When lead tantalum titanium oxide (Pb<sub>3</sub>TaTi<sub>2</sub>O<sub>9</sub>) (P-3m1) is calculated with SCAN (remark: doubtful: it includes the strain energy of another functional's geometry), the formation energy is -2.51 eV per atom. We ran HISS+SOC on intermetallic TaMoW<sub>2</sub>Co<sub>8</sub> (P3m1) (remark: doubtful: the average over energy may be far from the value at the Fermi level itself, and can even change the other way) and found that its density of states within about 0.4 eV of the Fermi level is 0.539 states/eV per atom. When a free-standing 2D crystal of TaMoS<sub>2</sub>Se<sub>2</sub> (+4% uniaxial strain along a shortest lattice vector, other dimensions held) is calculated with MACE-MPA-0 (machine-learned potential), the energy relative to the unstrained cell is 12.34 meV/atom and the uniaxial stress, positive in tension is 2.958 N/m. We ran PBEsol on ZnInGeAs<sub>3</sub> (Cm) and found that its density of states within about 0.2 eV of the Fermi level is 0.040 states/eV per atom.